Simulation summary

CdHg2Zn2S5 (space group R3m) | PBEsol (remark: doubtful: the gap is so narrow that the bands may be inverted) | directionally averaged hole effective mass (harmonic mean): 0.158 m₀